Calculated properties

With DFT (r2SCAN), we obtain for Al2Cu4ScTi in P4/mmm a mean Bader basin volume (Sc) of 10.3 Å³, a mean Bader basin volume (Ti) of 10.2 Å³, a mean Bader basin volume (Cu) of 17.6 Å³ and a mean Bader basin volume (Al) of 10.4 Å³.

With DFT (r2SCAN), we obtain for NNi2RhZn in P4/mmm a mean Bader basin volume (Ni) of 10.7 Å³, a mean Bader basin volume (Rh) of 15.1 Å³, a mean Bader basin volume (Zn) of 12.1 Å³ and a mean Bader basin volume (N) of 7.4 Å³.

With DFT (r2SCAN), we obtain for EuHgPb in P63mc a mean Bader basin volume (Eu) of 22.6 Å³, a mean Bader basin volume (Hg) of 31.0 Å³ and a mean Bader basin volume (Pb) of 33.9 Å³.

With r2SCAN+rVV10, we obtain for PoSe in P1 a mean Bader basin volume (Po) of 33.2 Å³ and a mean Bader basin volume (Se) of 28.8 Å³.